Calculations on MgCp2 adsorbed on hydroxylated monoclinic ZrO2(-111), with 4.5 bridging OH per nm² (coverage 0.75 per nm², intact) with r²SCAN+rVV10 (remark: partly dissociated, with a bond stretched by over 18%; a bond of the surface opens) yield a shortest bond from adsorbate C to surface Zr of 2.68 Å, a shortest bond from adsorbate Mg to surface O of 2.00 Å, a largest Δd(Mg-C) on adsorption of 1.106 Å, a maximum adsorption-induced C–C bond length change of -0.031 Å and a largest Δd(C-H) on adsorption of 0.010 Å.